We ran a mean-field microkinetic model on optB88-vdW//rev-vdW-DF2 (worse than guessing on published processes) on the Rh(acac)(cod)/Si₂H₆ thermal ALD process for Rh on Rh(211) (doses: 10 Pa for 2 s then 100 Pa for 10 s, with 5 s purges, acac: acetylacetonate, cod: 1,5-cyclooctadiene) (remark: this model missed its lab check; every site acts as a step edge in the model; the precursor already loosens a ligand as it lands; the model has no sink for the precursor's carbon, so any that stays limits growth; saturation is unsure, as dense layers rebuild the surface; no growth of Rh, with solid SiC favoured; that may be false, as this functional puts deposition too far uphill) and found that its net Rh growth per cycle (100 °C) is 0.00 atoms/nm², its net Rh growth per cycle (200 °C) is 0.00 atoms/nm², its net Rh growth per cycle (300 °C) is 0.00 atoms/nm² and its net Rh growth per cycle (400 °C) is 0.00 atoms/nm².